Calculated properties

Within r2SCAN, ordered Hf₂.₅Zr₁.₅N [Ibam, orthorhombic] is found to have a formation energy of -0.73 eV per atom.

Within r2SCAN, a neutral Zn vacancy in YPdZn [Pnma, orthorhombic] (Zn-rich) is found to have a formation energy of 1.56 eV.

the (112̄0) Ag₃SbSe₃ surface [R3c, rhombohedral] was studied in r2SCAN (remark: on (11−20), next to Ag and Se), where its barrier to splitting adsorbed H2 in r2SCAN equals 1.39 eV, its barrier to splitting gaseous H2 in r2SCAN equals 1.304 eV, its energy of H2's fragments side by side in r2SCAN equals 0.66 eV and its transition-state energy for splitting H2 in r2SCAN equals 1.30 eV.

A neutral N vacancy in Sc₅Zr₃N₈ [R3̄m, rhombohedral] (N-rich) was studied in r2SCAN, where its formation energy equals 4.32 eV.

Within r2SCAN, MgRu2O6 [P42/mnm] is found to have a shear modulus of 86 GPa and a Young's modulus of 226 GPa.

the (101̄1) ScFe₆Ge₆ surface [P6/mmm, hexagonal] was studied in r2SCAN, where its work function equals 4.61 eV.

The (12-32) surface of Ca4FeO6 [R-3c] was studied in r2SCAN, where its surface energy equals 1.03 J/m².

Within r2SCAN, ZrNi2Rh [P4/mmm] is found to have a largest atomic moment of 0.35 μB, a magnetisation of 0.13 T, a size of the spin polarisation at Fermi level of 68 % and a lead of parallel spins over the best other order of 13 meV per magnetic atom.

sulvanite Cu₃NbSe₄ [P4̄3m, cubic] was studied in r2SCAN, where its magnetic moment equals 0.00 μB per atom.

Sr2La2O5 [Cmce] was studied in r²SCAN+rVV10, where its depth of the self-trapped hole's level equals 1.32 eV and its hole self-trapping energy equals 0.388 eV.

the (113̄) Ti₆TaRe₂ surface [C2/m, monoclinic] was studied in r2SCAN, where its surface energy equals 2.37 J/m².

Within r²SCAN+rVV10, rock-salt BaO [Fm-3m] is found to have a volume of 21.0 Å³ per atom.